hybrid DFT (HSE06) run on (110) YCu7O12 surface (space group Im-3), terminated by a half layer of O, with O beneath, from the bulk band edges finished: E_vac − E_CBM = 5.04 eV
DFT (r2SCAN) run on (101) BaMn2As2 surface (space group I4/mmm), As-terminated, with Mn beneath finished: direction-averaged surface stress (tensile positive) = -0.2 N/m
r²SCAN+rVV10 run on (01-18) GaAlSb2 surface (space group R3m), GaAlSb2-terminated, with GaAlSb2 beneath, from the bulk band edges finished: E_vac − E_CBM = 4.14 eV
DFT (r2SCAN) run on (210) ZnSe surface (space group Fm-3m), ZnSe-terminated, with ZnSe beneath finished: specific surface energy = 0.30 J/m² [lab value: ZnSe (F-43m): surface energy 0.6 J/m² ((110) face, fracture energy, fracture experiments)]
hybrid DFT (HSE06) run on MgZnS2 (space group P-4m2), N_S defect finished: (+2/+3) level relative to the valence band maximum = 0.46 eV, (+2/+3) level's depth below the conduction band minimum = 3.35 eV, (-1/0) level relative to the valence band maximum = 0.80 eV, (-1/0) level's depth below the conduction band minimum = 3.00 eV
r²SCAN+rVV10 with HSE06 band edges run on WMoTe2Se2 (space group P-6m2), Se_Te defect, defect formation energy minimized over growth conditions (remark: Its formation energy is below zero at every Fermi level, so either the crystal takes up this defect in bulk, or a competing phase that would limit it isn't listed) finished: defect formation energy E^f for a mid-gap Fermi level = -0.12 eV
DFT (r2SCAN) run on (010) YB3O6 surface (space group Ibam), B-terminated, with O beneath finished: vertical relaxation of surface boron (negative towards the centre of the slab) = -0.41 angstrom
hybrid DFT (HSE06) run on 2H-WSe2 (space group P6_3/mmc), Mo_W-Cl_Se finished: E_bind for EF at the VBM (energy cost of separating the pair) = 0.05 eV, E_bind for EF at midgap (energy cost of separating the pair) = 0.05 eV, E_bind for EF at the CBM (energy cost of separating the pair) = 0.32 eV, E_bind for neutral defects (energy cost of separating the pair) = 0.32 eV
r²SCAN with HSE06 band edges run on SrMgB2O5 (space group P2_1/c), Mg_Sr defect, defect formation energy minimized over growth conditions finished: defect formation energy E^f for a mid-gap Fermi level = 1.54 eV
r²SCAN with HSE06 band edges run on BeAl2SiN4 (space group I-42m), Li_Be defect (remark: further charges may be stable) finished: zero-phonon energy for electron capture at a centre of charge 0 = 3.36 eV, relaxation energy for electron capture in charge state 0 = 0.77 eV, mean energy of the phonons coupled to electron capture by a center of charge 0 = 85 meV, lower-bound Huang-Rhys factor for capture of an electron by the defect with charge 0 = 9.1, classical barrier for electron capture by multiphonon emission at a center of charge 0 = 2.16 eV, PL peak position for radiative electron capture by the 0 charge state = 2.59 eV
r²SCAN+rVV10 run on (101) Mg2HgCdSe4 surface (space group I-42m), terminated by a half layer of Se, with Hg beneath and, on the other side, terminated by a half layer of Se, with Mg, Se and Cd beneath finished: γ_avg = 0.63 J/m², occupied surface-state level above the bulk VBM = 0.95 eV, mean direction-averaged surface stress (tensile positive) = 0.0 N/m
hybrid DFT (HSE06) run on (011) C13H10CdFNO5 surface (space group P-1), H-terminated, with CH2 beneath, from the bulk band edges finished: E_vac − E_CBM = 2.64 eV
r²SCAN with HSE06 band edges run on B-Ta2O5 (space group C2/c), Y_Ta defect (remark: further charges may be stable) finished: number of unpaired electrons in the 0 charge state = 0.00, number of unpaired electrons in the -1 charge state = 1, number of unpaired electrons in the -2 charge state = 0.00
hybrid DFT (HSE06) run on ZnO (space group P63mc), (10-10) surface, ending in ZnO over Zn2O2, from the bulk band edges finished: ionisation energy = 6.86 eV [lab value: ZnO (zincite, P63mc): ionisation energy 7.8 eV (film, nanostructure, nanocrystalline coating, surface not cleaned in vacuum, XPS valence band edge)]
hybrid DFT (HSE06) run on BaS3 (space group P-42_1m), O_S defect, Wyckoff position 4e at (0.18, 0.68, 0.48) finished: (0/+1) level relative to the valence band maximum = 0.37 eV, (0/+1) level's depth below the conduction band minimum = 2.10 eV
hybrid DFT (HSE06) run on (110) Rb3CrF7 surface (space group P4/mbm), terminated by a half layer of Rb2F2, with Rb beneath, from the bulk band edges finished: E_vac − E_CBM = 4.53 eV
r²SCAN with HSE06 band edges run on Ba3CaSi2 (space group Ibam), Ho_Ca defect (remark: further charges may be stable; 4f levels left out) finished: (0/+1) level relative to the valence band maximum = 0.34 eV, (0/+1) level's depth below the conduction band minimum = 0.00 eV
r²SCAN with HSE06 band edges run on rhombohedral AlF3 (remark: only lower bounds) finished: p-type Fermi-level pinning energy relative to the valence band maximum = 0.07 eV
DFT (r2SCAN) run on InGa7As8 (space group F-43m), V_As^{0} defect, 16e site (0.13, 0.13, 0.13), under As-rich conditions finished: formation enthalpy = 2.92 eV
DFT (r2SCAN) run on rhombohedral LiTaO3, vacancy-assisted diffusion of substitutional N on O sites, charge state +1 finished: 2D migration barrier in the (0 0 1) plane = 1.85 eV, maximum E_saddle among steps that move the dopant = 1.85 eV, three-dimensional diffusion barrier (upper limit) = 2.01 eV
hybrid DFT (HSE06) run on SrSc2F8 (space group C2/m), Sr on Sc's site (remark: further charges may be stable) finished: (-1/0) level relative to the valence band maximum = 1.10 eV, (-1/0) level's depth below the conduction band minimum = 7.00 eV
DFT (r2SCAN) run on (100) BiCuMgS3 surface (space group P2_1/m), S-terminated, with Mg beneath finished: specific surface energy = 0.34 J/m²
hybrid DFT (HSE06) run on ScxY1−xVO4 (x = 0.875) (space group I4_1/amd), randomly mixed alloy finished: computed energy gap including spin-orbit interaction = 4.19 eV, computed Eg bowing factor = 0.15 eV
r²SCAN+rVV10 run on PtP2O6F2 (space group P-3), (10-13) surface, ending in F over half a plane of O, P (out of PtP2), half a plane of O, F, O, half a plane of O, PtP (out of PtP2), half a plane of O, F, O, O and 2 O, from the bulk band edges finished: ionisation energy = 7.82 eV
hybrid DFT (HSE06) run on C (space group Fd-3m), Al on C's site next to interstitial C (remark: Al_C–C_i(+3) has rearranged away from the named sites; Al_C–C_i(+3) may not be converged; Al_C–C_i(+2) has rearranged away from the named sites) finished: (+2/+3) level relative to the valence band maximum = 0.64 eV, (+2/+3) level's depth below the conduction band minimum = 4.66 eV
DFT (r2SCAN) run on SrHgPb (space group P6_3mc), V_Sr^{0} defect, Sr-rich conditions finished: formation energy before geometry optimization = 2.37 eV
r²SCAN with HSE06 band edges run on Sr9Cu2Zn4O14 (space group C2/m), Tb on Sr's site, site 4i at 0.19 0 0.73, in the growth that favours it most finished: defect formation energy E^f for a mid-gap Fermi level = 0.53 eV
DFT (r2SCAN) run on Mg3W2Al18 (space group Fd-3m), (110) surface, ending in Al (out of Mg2WAl4) over 3 Al finished: work function = 4.75 eV
r²SCAN with HSE06 band edges run on Mg5CdS6 (space group C2/m), N on S's site, site 8j at 0.24 0.17 0.25 finished: FWHM at 300 K of the luminescence from electron capture by a centre of charge 0 = 0.51 eV
r²SCAN with HSE06 band edges run on Na3SbO3 (space group I-43m), Cl_O defect finished: zero-phonon energy for electron capture at a centre of charge +1 = 2.21 eV, relaxation energy for electron capture in charge state +1 = 0.81 eV, mean energy of the phonons coupled to electron capture by a center of charge +1 = 42 meV, lower-bound Huang-Rhys factor for capture of an electron by the defect with charge +1 = 19.6, classical barrier for electron capture by multiphonon emission at a center of charge +1 = 0.60 eV, PL peak position for radiative electron capture by the +1 charge state = 1.39 eV
DD-RSH-CAM run on GeSiO4 (space group P3_121), Al_Si defect (remark: further charges may be stable) finished: (-1/0) level relative to the valence band maximum = 3.51 eV, (-1/0) level's depth below the conduction band minimum = 5.82 eV
r²SCAN+U run on ZrVO4 (space group C2/m), (110) surface, ending in O over O and V finished: specific surface energy = 0.91 J/m²